Calculated properties

[r²SCAN] Ba3ZnSe4 (space group R-3c), +0.8% axial strain in the [0001] direction: median optical transition energy E_med = 5.913 eV, total energy per atom referenced to zero strain = 0.316 meV atom⁻¹, tension-positive uniaxial stress = 0.440 GPa
[r²SCAN] Ti4CoNi3Si4 (space group Pm), -4.5% axial strain in the [010] direction: DOS near EF (about ±0.4 eV) = 0.560 states/eV per atom, total energy per atom referenced to zero strain = 15.88 meV atom⁻¹, tension-positive uniaxial stress = -8.013 GPa
[PBEsol+DMFT] TaNbSi3C5 (space group P3m1): largest long-lived d-shell local moment in the paramagnetic state = 0.092 μ_B, max. d-shell μ_inst = 1.627 μ_B, quasiparticle mass enhancement factor m*/mb = 1.024
[PET-OMat-S (machine-learned potential)] La4Y2Si3Se3 (space group C2/m): GH = 32.28 GPa, polycrystalline Young's modulus (Hill) = 81.98 GPa, ν (Hill average) = 0.270, polycrystalline P-wave velocity = 4.437 km/s, polycrystalline transverse sound velocity = 2.490 km/s, ΘD (elastic) = 271.6 K
[LDA] AgCrTeF2 (space group P4/mmm), magnetic ordering: 120° spiral (remark: doubtful): total energy with respect to the solution started from parallel spins = 60.70 meV per Cr atom
[PET-OMat-S (machine-learned potential)] ZrTaMo4 (space group Cmmm): min. optical phonon freq. at Γ (imag. as negative) = 139.6 cm⁻¹
[MACE-MPA-0+D3(BJ) (machine-learned potential)] AgBGeSe4 (space group I-4): elastic constant C44 = 22.74 GPa, ν (Hill average) = 0.363, polycrystalline P-wave velocity = 3.502 km/s, polycrystalline transverse sound velocity = 1.626 km/s, ΘD (elastic) = 192.6 K
[GGA-PBEsol] Ta2Nb2AsP7 (space group P1): ΔEf = -0.76 eV/atom
[PBEsol+U] Cs2BaZn2Te4 (space group C2/m) (remark: doubtful): electron effective mass = 0.44 mₑ
[PBEsol+DMFT] PrCuO3 (space group R-3c), +1.12% shear strain between [11-20] and [0001]: largest long-lived d-shell local moment in the paramagnetic state = 0.129 μ_B, max. d-shell μ_inst = 0.942 μ_B, quasiparticle mass enhancement factor m*/mb = 1.344
[r2SCAN+rVV10] C8H4Cr2Te8P2 (space group Cmce): ΔEf = 0.51 eV/atom
[PET-OMat-S (machine-learned potential)] LaLuNi4Ga2 (space group P-6m2): elastic constant C44 = 25.72 GPa, ν (Hill average) = 0.321, polycrystalline P-wave velocity = 4.074 km/s, polycrystalline transverse sound velocity = 2.094 km/s, ΘD (elastic) = 271.6 K
[GGA-PBEsol] YAgPb (space group P63/mmc): bulk modulus K = 71 GPa
[r²SCAN] GeMg4O5 (space group I4/mmm): volume per atom = 10.2 Å3/atom
[r2SCAN+D3(BJ)] CuOF (space group Pna21): ρ = 5.063 g/cm³, mean distance to the closest neighbouring atom = 1.847 Å, unit-cell edge length a = 10.54 Å, cell length b = 6.923 Å, lattice parameter c = 7.088 Å, mean radius of the first coordination shell around the fluorine site = 1.907 Å
[rVV10] NiSnBi (space group R-3m) (remark: without LO-TO splitting): highest optical phonon frequency at Γ = 189 cm⁻¹
[SCAN] InAl4As4Sb (space group I-4m2), on the lattice of GaAl4As4Sb: hole eff. mass (directional harmonic avg.) = 0.227 mₑ
[HSE06] YF3 (space group P63/mmc): calculated bandgap energy = 9.85 eV
[r2SCAN+D3(BJ)] SnSSe (space group P63mc), +2% (0001) biaxial strain: volume per atom = 25.3 Å3/atom
[GGA-PBEsol] Au2CdGeS3Se (space group Cm) (remark: doubtful: the gap is so narrow that the bands may be inverted): electron effective mass = 0.27 mₑ
[r²SCAN] CaSeO4 (space group I41/a): volume per atom = 12.5 Å3/atom
[GGA-PBEsol] 2H delafossite CuGaO2: electron effective mass = 0.47 mₑ
[GGA-PBEsol] Ba2Zn7Sn (space group P-4m2): volume per atom = 21.9 Å3/atom
[PBEsol+DMFT] Ni2AgCu5 (space group C2/m), +2% axial strain in the [001] direction: largest long-lived d-shell local moment in the paramagnetic state = 0.222 μ_B, max. d-shell μ_inst = 1.005 μ_B, quasiparticle mass enhancement factor m*/mb = 1.711